Simulation summary

compound  space group  case  method  remark  ordinary low-field Hall coefficient RH for B ∥ a at 295 K (negative for electrons) [×10⁻¹⁰ m³/C]  ordinary RH at 295 K (H ∥ b, low-field limit, negative if electron-like) [×10⁻¹⁰ m³/C]  normal Hall coefficient at 295 K in a weak magnetic field parallel to c (negative for n-type conduction) [×10⁻¹⁰ m³/C]  directional mean of the ordinary Hall coefficient for ωcτ ≪ 1 at 295 K (RH < 0 for electrons) [×10⁻¹⁰ m³/C]
intermetallic YPdSn  Pnma, #62  relaxed using the r2SCAN functional, b the shortest axis and c the longest  LAK + Boltzmann transport with a constant mean free path  the same calculation in r2SCAN missed its lab check; a component's sign depends on the scattering that is assumed  5.78  -0.367  3.10  2.83
Ba3Pb5  Cmcm  r2SCAN structure, axes b < a < c  HSE06 + Boltzmann transport with a constant mean free path  the same calculation in r2SCAN missed its lab check  1.10  7.72  -3.96  1.62